DFT results

Co (space group P6_3/mmc), brittle cleavage along a (0001) sheet of Y solutes occupying Co lattice sites, 4.78 Y per nm² or 1 per 4 primitive cells of the plane, neutral cell, cut between atomic planes 1.98 Å apart / DFT (PBEsol) / max. atomic magnetic moment (rigid opening displacement δ = 0.25 Å): 1.69 μ_B / max. atomic magnetic moment (rigid opening displacement δ = 0.45 Å): 1.74 μ_B / max. atomic magnetic moment (rigid opening displacement δ = 0.57 Å): 1.76 μ_B / max. atomic magnetic moment (rigid opening displacement δ = 0.65 Å): 1.78 μ_B / max. atomic magnetic moment (rigid opening displacement δ = 0.9 Å): 1.80 μ_B / max. atomic magnetic moment (rigid opening displacement δ = 1.4 Å): 1.82 μ_B